Computed values

When the band of the torsion of OH bonded to Si (mixed with the skeletal bend at C bonded to three C and Ru; one mode per cell) at the reacting site after the step O-H* + Ru(EtCp)(dmpd) → O-Ru(dmpd)* + EtCpH (dmpd = 2,4-dimethylpentadienyl) on low-cristobalite SiO2(101) (single-silanol coverage: 4.9 nm⁻²) (1.6 nm² cell) is calculated with r2SCAN+rVV10 (remark: the product may have lower forms; less sure, as it couples to atoms that were held), the relative contribution of the named vibration to the band is 38 %.